Crystal & Case & Functional & Remark & Lowest principal static dielectric constant & Intermediate principal value of the static permittivity tensor & Largest principal zero-frequency dielectric constant \\
\hline
Ruddlesden-Popper Sr5Ti4O13 with 1 Zr for Ti in 2 formula units & stress-free, space group C2, the ideal Ruddlesden-Popper cell's axes a ≤ b, single domain at 0 K and fixed strain & DFT (LDA) & the same calculation in r2SCAN+rVV10 missed its lab check; a very soft mode makes the permittivity uncertain along one axis; functionals disagree on whether it's polar & 48.6 & 238 & 249 \\
perovskite SrZrO3 with 1 Y for Zr and 1 F for O in 8 formula units & lowest arrangement found, stress-free, space group P1, pseudocubic axes a ≤ b ≤ c, single domain at 0 K and fixed strain & DFT-PBEsol & the same calculation in r2SCAN+rVV10 missed its lab check; the cell is polar, so this may be a frozen ferroelectric's response & 31.1 & 32.4 & 40.4 \\
TiO₂:Lu,F (rutile, 1 Lu_Ti + 1 F_O in 16 f.u.) & clamped single-domain crystal at 0 K, lowest-energy atomic arrangement found, optimized at zero stress, space group Cm, referred to ideal rutile axes a ≤ b & r2SCAN+rVV10 with PBEsol's Born charges and ε∞ & this method missed its lab check; the rutile cell can't hold a distortion that may lower it; a very soft mode makes the permittivity uncertain along one axis; functionals disagree over twofold along one direction; the cell is polar, so this may be a frozen ferroelectric's response; undoped rutile TiO2 comes out much too soft & 263 & 408 & 1020 \\
anatase TiO₂ supercell of 16 formula units with 1 La and 1 P substituting for Ti & most stable configuration found, cell and ions fully relaxed, P1 symmetry, ideal anatase axes (a ≤ b), single-domain response at fixed strain, T = 0 K & DFT-PBEsol & the same calculation in r2SCAN+rVV10 missed its lab check; the cell is polar, so this may be a frozen ferroelectric's response & 26.5 & 47.6 & 56.3 \\
perovskite SrTiO3 with 2 Nd for Sr and 2 Al for Ti in 8 formula units & one quasi-random cell, stress-free, space group Cm, pseudocubic axes a ≤ b ≤ c, single domain at 0 K and fixed strain & r2SCAN+rVV10 with PBEsol's Born charges and ε∞ & this method missed its lab check; a very soft mode makes the permittivity uncertain along one axis; functionals disagree on whether it's polar; the cell is polar, so this may be a frozen ferroelectric's response; omits the quantum motion that keeps real SrTiO3 non-polar & 89.4 & 138 & 325 \\
rutile TiO2 with 3 B for Ti and 1 interstitial B in 16 formula units & lowest arrangement found, stress-free, space group P1, the ideal rutile cell's axes a ≤ b, single domain at 0 K and fixed strain & r2SCAN+rVV10 with PBEsol's Born charges and ε∞ & this method missed its lab check; the rutile cell can't hold a distortion that may lower it; the cell is polar, so this may be a frozen ferroelectric's response; undoped rutile TiO2 comes out much too soft & 44.6 & 50.9 & 95.7 \\
rock-salt SrO with 1 Mg for Sr in 16 formula units & stress-free, space group R3m, pseudocubic axes a ≤ b ≤ c, single domain at 0 K and fixed strain & r2SCAN+rVV10 with PBEsol's Born charges and ε∞ & this method missed its lab check & 16.1 & 16.1 & 17.0 \\
8-formula-unit perovskite CaTiO₃ cell containing 1 Zn in place of Ti and 1 vacant O site & stress-free P1 cell, most stable ordering found, pseudocubic frame with a ≤ b ≤ c, single-domain state at 0 K, strain held fixed & r2SCAN+rVV10 with PBEsol's Born charges and ε∞ & this method missed its lab check; the cell is polar, so this may be a frozen ferroelectric's response; r2SCAN+rVV10 overestimates undoped CaTiO3's permittivity & 104 & 124 & 135 \\
Nb-substituted perovskite KTaO₃ (4 Nb on Ta sites per 8 formula units) & one SQS, stress-free, space group Cc, pseudocubic axes a ≤ b ≤ c, single domain at 0 K and fixed strain & DFT-PBEsol & the same calculation in r2SCAN+rVV10 missed its lab check; the cell is polar, so this may be a frozen ferroelectric's response; the soft mode is very sensitive to the pseudopotentials & 78.2 & 115 & 120 \\
perovskite SrZrO3 with 2 Ga for Zr and 1 O vacancy in 8 formula units & lowest arrangement found, stress-free, space group Amm2, pseudocubic axes a ≤ b ≤ c, single domain at 0 K and fixed strain & r2SCAN+rVV10 with PBEsol's Born charges and ε∞ & this method missed its lab check; the cell is polar, so this may be a frozen ferroelectric's response & 23.7 & 33.7 & 37.6 \\
rutile TiO₂ with 1 Ti replaced by Lu and 1 by Ta in a supercell of 16 formula units & clamped single-domain crystal at 0 K, lowest-energy atomic arrangement found, optimized at zero stress, space group Cm, referred to ideal rutile axes a ≤ b & r2SCAN+rVV10 with PBEsol's Born charges and ε∞ & this method missed its lab check; the rutile cell can't hold a distortion that may lower it; a very soft mode makes the permittivity uncertain along one axis; functionals disagree on how polar it is; the cell is polar, so this may be a frozen ferroelectric's response; undoped rutile TiO2 comes out much too soft & 229 & 484 & 510 \\
perovskite SrZrO3 with 1 Cd for Sr in 8 formula units & stress-free, space group Pm, pseudocubic axes a ≤ b ≤ c, single domain at 0 K and fixed strain & DFT (LDA) & the same calculation in r2SCAN+rVV10 missed its lab check; the cell is polar, so this may be a frozen ferroelectric's response & 30.6 & 33.7 & 34.4 \\
Ba-doped rock-salt CaO (2 Ba replacing Ca in 16 formula units) & one quasi-random cell, stress-free, space group Fmmm, pseudocubic axes a ≤ b ≤ c, single domain at 0 K and fixed strain & r2SCAN+rVV10 with PBEsol's Born charges and ε∞ & this method missed its lab check & 19.2 & 21.9 & 23.0 \\
Sn-substituted perovskite SrZrO₃ (2 Sn on Zr sites per 8 formula units) & single SQS cell clamped at its stress-free shape and volume, P21/m space group, pseudocubic setting with a ≤ b ≤ c, one domain, T = 0 K & DFT (LDA) & the same calculation in r2SCAN+rVV10 missed its lab check & 23.7 & 26.8 & 29.3 \\
perovskite SrTiO₃ with 4 Sr replaced by Ba and 4 Ti by Zr in a supercell of 8 formula units & 1 SQS cell, unstressed, sp. gr. P1, apc ≤ bpc ≤ cpc, monodomain, 0 K, const. strain & DFT (LDA) & the same calculation in r2SCAN+rVV10 missed its lab check; the cell is polar, so this may be a frozen ferroelectric's response; omits the quantum motion that keeps real SrTiO3 non-polar & 54.4 & 62.2 & 74.1 \\
perovskite SrHfO₃ with 1 La and 1 K for Sr per 8 formula units & lowest-energy configuration found, zero stress, space group Pm, pseudocubic axes a ≤ b ≤ c, single-domain response at 0 K and constant strain & r2SCAN+rVV10 with PBEsol's Born charges and ε∞ & this method missed its lab check & 24.9 & 27.3 & 29.8 \\